Calculated properties

## HZO (space group #7), substitutional iron on the hafnium site (Fe_Hf), net spin 6 μB at charge 0 and 5 μB at charge -1
HISS results
remark: the same atoms are lower as another defect; the spin is unsure; such values missed their lab check
E_em for electron capture at q = 0 (vertical, if radiative): 3.61 eV
vertical electron photoionization energy of the defect in charge state -1: 6.49 eV

## rutile GeO2 (space group P42/mnm), Hg on Ge's site, net spin 0 μB at charge +2 and 1 μB at charge +1
DFT-r2SCAN results
remark: a lower electronic state was found; one charge would lose its carrier to a band; such energies were too low in their lab check
E_em for electron capture at q = +2 (vertical, if radiative): 2.35 eV
vertical photoionization energy for hole emission from charge state +2: 0.16 eV

## alpha-quartz silica (space group #154), carbon–copper defect pair (C_O–Cu_i), net spin 1 μB at charge +2 and 2 μB at charge +1
HISS results
remark: may be a broken-symmetry spin state; the spin is unsure; such values missed their lab check
E_em for electron capture at q = +2 (vertical, if radiative): 6.19 eV
vertical electron photoionization energy of the defect in charge state +1: 8.60 eV
photon energy of vertical emission on hole capture at charge +1, if radiative: 0.37 eV
vertical photoionization energy for hole emission from charge state +2: 2.78 eV

## monoclinic ZrO2 (space group P21/c), Pd on Zr's site, net spin 0 μB at charge 0 and 1 μB at charge -1
DFT-HSE06 results
remark: such energies were too low in their lab check
E_em for electron capture at q = 0 (vertical, if radiative): 1.78 eV
vertical electron photoionization energy of the defect in charge state -1: 4.21 eV

## IGZO (space group #10), tungsten–vacancy defect pair (W_In–V_Ga), with its cations ordered, on the In site with 6 O neighbours at a mean 2.19 Å, net spin 1 μB at charge +1 and 0 μB at charge 0, in a metastable form at charge +1
DD-r2SCAN results
remark: the same atoms are lower as another defect; such values missed their lab check
E_em for electron capture at q = +1 (vertical, if radiative): 1.19 eV
vertical electron photoionization energy of the defect in charge state 0: 3.55 eV
photon energy of vertical emission on hole capture at charge 0, if radiative: 0.53 eV
vertical photoionization energy for hole emission from charge state +1: 2.89 eV

## wurtzite GaN (space group P63mc), Al on Ga's site next to Li on Ga's site, net spin 1 μB at charge -1 and 0 μB at charge -2
DD-r2SCAN results
remark: such values missed their lab check
E_em for electron capture at q = -1 (vertical, if radiative): 1.41 eV
vertical electron photoionization energy of the defect in charge state -2: 2.91 eV
photon energy of vertical emission on hole capture at charge -2, if radiative: 0.78 eV
vertical photoionization energy for hole emission from charge state -1: 2.29 eV

## zinc-blende gallium phosphide (space group #216), substitutional nickel on the gallium site (Ni_Ga), net spin 2 μB at charge -1 and 1 μB at charge -2
DFT-HSE06 results
remark: such energies were too low in their lab check
E_em for electron capture at q = -1 (vertical, if radiative): 0.46 eV
vertical electron photoionization energy of the defect in charge state -2: 0.80 eV
photon energy of vertical emission on hole capture at charge -2, if radiative: 1.46 eV
vertical photoionization energy for hole emission from charge state -1: 1.79 eV

## monoclinic hafnium oxide, tungsten–vacancy defect pair (W_Hf–V_Hf), net spin 0 μB at charge 0 and 1 μB at charge -1
HISS results
remark: one charge is never the lowest (negative U); such values missed their lab check
E_em for electron capture at q = 0 (vertical, if radiative): 1.47 eV